First-principles data

We ran DFT-r2SCAN on Zr6WIr5 (No. 71) and found that its mean Bader atomic volume of zirconium is 12.8 Å^3, its mean Bader atomic volume of tungsten is 21.3 Å^3 and its mean Bader atomic volume of iridium is 23.4 Å^3.

When VMnPd6 (No. 123) is calculated with DFT-r2SCAN, the mean Bader atomic volume of vanadium is 10.0 Å^3, the mean Bader atomic volume of manganese is 11.0 Å^3 and the mean Bader atomic volume of palladium is 16.1 Å^3.

We ran DFT-r2SCAN on Ra3CdTa2O9 (No. 164) and found that its mean Bader atomic volume of radium is 24.8 Å^3, its mean Bader atomic volume of cadmium is 13.5 Å^3, its mean Bader atomic volume of tantalum is 9.1 Å^3 and its mean Bader atomic volume of oxygen is 13.3 Å^3.

We ran DFT-r2SCAN on Cu3MnCr8Se16 (No. 160) and found that its mean Bader atomic volume of copper is 15.0 Å^3, its mean Bader atomic volume of manganese is 14.5 Å^3, its mean Bader atomic volume of chromium is 10.6 Å^3 and its mean Bader atomic volume of selenium is 26.5 Å^3.